DFT results

hexagonal Mo1 P1 (P-6m2), freestanding 1.13-nm-thick (11-20)-oriented thin film, 7 atomic layers, with 5.6 H atoms/nm² adsorbed in an ordered layer on the top face, 300 K, current along [0001]
functional: RPBE on rescaled r²SCAN geometries
remark: not checked against measurements; functionals differ widely on its moments; for the clean film: very sensitive to the Fermi level
ratio to the clean film's ballistic conductance (along the same crystal direction): 1.16

Cl-terminated Si0.5Ge0.5(100)-(2×1) with one Cl per dimer atom, etch step (*Si)2GeCl2 → the surface without it + GeCl2(g) (GeCl2 leaving; once the site has reacted with 1 HCl), at the Ge that starts bonded to Cl at 2.17, Cl at 2.19, Si at 2.41 and Si at 2.43 Å, whose 2.43 Å bond breaks, whose 2.41 Å bond breaks, 1.22 nm² cell
functional: HSE06-D3(BJ)//r²SCAN+rVV10
remark: not checked against measurements; includes the strain of a crowded layer; one random arrangement of the alloy
reaction energy (to the adsorbed products, before desorption): 1.67 eV

anatase (TiO2), Ti-site Y next to Ti-site Mg, charge -1, atom: Mg with 6 O at 1.91 to 2.10 Å, part of the defect
functional: DFT-r2SCAN
Bader charge of Mg (ground state): 1.67 e

clean GaN(10-10) slab, O atom (bonded to O, and to N of the surface) of intact adsorbed O3, coverage 1.01 per nm²
functional: PBEsol ΔSCF on r²SCAN+rVV10 geometries
remark: not checked against measurements; at best metastable, as a reacted form is lower; less sure, as electrons probably drifted into a level that the hole pulls down
core-level O 1s binding-energy shift (relative to O bonded to O in gaseous O3): -3.75 eV

unmodified iridium (111), ordered monolayer of the carboxylic acid C12H24O2 (R-COOH → RCOO* + ½ H2, R = undecyl), 3.93 molecules per nm², 1 per cell
functional: BEEF-vdW on rev-vdW-DF2 geometries
remark: this kind of calculation missed its lab check; such changes were mostly too negative
change in work function on coating: -1.73 eV

β-Si3N4 (0001) with surface densities of 6.0 nm⁻² for OH and 6.0 nm⁻² for NH, Cl atom (bonded to Ta; accepting 2 H bonds from O; one of 5 alike) of intact adsorbed TaCl5, coverage 0.67 per nm²
functional: PBEsol ΔSCF on r²SCAN+rVV10 geometries
remark: not checked against measurements; the surface is metastable, as it has a lower form; a bond of the surface opens
core-level Cl 2p3/2 binding-energy shift (relative to Cl bonded to Ta in gaseous TaCl5, a mean over 5 such atoms): -1.77 eV

amorphous SiO2 with 4.1 F per nm², etch step (*O)3SiF + Cl(g) → (*O)2SiClF + *O• (Cl• breaking the Si-O back bond, from the Si side), at a site where one Si atom starts bonded to F at 1.56, O at 1.61, O at 1.62, O at 1.63 Å, 1.45 nm² cell
functional: r²SCAN+rVV10
remark: not checked against measurements; one patch of a glass that a learned potential made; one site of one small amorphous model; the surface is metastable, as it has a lower form; without the halogen atom's spin-orbit coupling
adsorption energy before reaction (negative if bound): -0.37 eV
reaction energy (from the separated reactants to the product): 0.76 eV
reaction energy (from the separated reactants to the product, at the best site found): 0.17 eV

hexagonal La2O3 (P-3m1), Al on La's site next to Zr on La's site, charge -1, C1 symmetry, local vibrational mode: the 2nd highest of 4 found about its light atoms
functional: PBEsol at r²SCAN's lattice
remark: its lab check passed, but had no case like this
harmonic wavenumber: 657 cm-1